DFT results

1. a-In$_{2}$O$_{3}$, In atom (neighbours O at 2.06, 2.14, 2.26, 2.27, 2.32 and 2.40 Å; nearest metal In at 3.19 Å; 5.8 Å from the defect) at an O vacancy holding one H (charge 0; as H on metal; the missing O was bonded to 4 In; nearest metals In at 2.4 Å, In at 2.5 Å, In at 2.5 Å, In at 2.5 Å and In at 2.6 Å): LAK on r2SCAN geometries (remark: not checked against measurements; a learned potential made the glass; it may ionize in a larger cell; the isotropic part lacks core polarization; this form is never the stable one in HSE06) ¹¹⁵In hyperfine tensor average (A$_{xx}$ + A$_{yy}$ + A$_{zz}$)/3 80.0 MHz, ¹¹⁵In hyperfine coupling tensor principal component (smallest in magnitude) 78.0 MHz, intermediate-magnitude principal value of the ¹¹⁵In hyperfine tensor 78.0 MHz, strongest principal hyperfine coupling to the indium-115 nucleus 85.0 MHz
2. a-In–Ga–Zn–O with cation ratio In:Ga:Zn = 2:3:1, In atom (neighbours O at 2.07, 2.12, 2.15, 2.16 and 2.44 Å; H at 2.07 Å; nearest metal Zn at 3.00 Å; 2.07 Å from the defect) at an O vacancy with one H 2.3 Å away (charge 0; as H on metal; the missing O was bonded to 2 In and 1 Ga; the metals nearest to the vacant site are Ga at 1.7 Å, In at 1.8 Å, In at 2.5 Å, Ga at 2.9 Å and Zn at 3.1 Å): HSE06 on r2SCAN geometries (remark: not checked against measurements; a learned potential made the glass; this method's Ga and In couplings were 30 to 70% too small in two measured radicals; the isotropic part lacks core polarization; this form is never the stable one in HSE06) ¹¹⁵In hyperfine tensor average (A$_{xx}$ + A$_{yy}$ + A$_{zz}$)/3 332 MHz, ¹¹⁵In hyperfine coupling tensor principal component (smallest in magnitude) 305 MHz, intermediate-magnitude principal value of the ¹¹⁵In hyperfine tensor 307 MHz, strongest principal hyperfine coupling to the indium-115 nucleus 384 MHz
3. underdense amorphous InGaZnO$_{4}$ of density 5.24 g/cm³, In atom (neighbours O at 2.08, 2.08 and 2.20 Å; nearest metal Zn at 3.04 Å; 4.01 Å from the defect) with the most spin in its sphere at an O vacancy holding one H (charge 0; as H on metal; the missing O was bonded to 2 Ga and 1 Zn; nearest metals Zn at 1.8 Å, Ga at 2.0 Å, Ga at 2.8 Å, Ga at 3.7 Å and Ga at 4.0 Å): DFT (r2SCAN) (remark: not checked against measurements; a learned potential made the glass; this method's Ga and In couplings were 30 to 70% too small in two measured radicals; the isotropic part lacks core polarization; this form is never the stable one in HSE06) ¹¹⁵In hyperfine tensor average (A$_{xx}$ + A$_{yy}$ + A$_{zz}$)/3 6471 MHz, ¹¹⁵In hyperfine coupling tensor principal component (smallest in magnitude) 6381 MHz, intermediate-magnitude principal value of the ¹¹⁵In hyperfine tensor 6383 MHz, strongest principal hyperfine coupling to the indium-115 nucleus 6650 MHz
4. a-In–Ga–Zn–O with cation ratio In:Ga:Zn = 1:3:2, In atom (neighbours O at 2.09, 2.09, 2.15, 2.20 and 2.24 Å; nearest metal In at 3.26 Å; 4.94 Å from the defect) at an O vacancy holding one H (charge 0; as H on metal; the missing O was bonded to 1 In and 2 Ga; nearest metals Ga at 1.8 Å, Ga at 2.0 Å, In at 2.4 Å, Zn at 3.3 Å and In at 3.6 Å): LAK on r2SCAN geometries (remark: not checked against measurements; a learned potential made the glass; the isotropic part lacks core polarization; this form is never the stable one in HSE06) ¹¹⁵In hyperfine tensor average (A$_{xx}$ + A$_{yy}$ + A$_{zz}$)/3 103 MHz, ¹¹⁵In hyperfine coupling tensor principal component (smallest in magnitude) 100 MHz, intermediate-magnitude principal value of the ¹¹⁵In hyperfine tensor 101 MHz, strongest principal hyperfine coupling to the indium-115 nucleus 106 MHz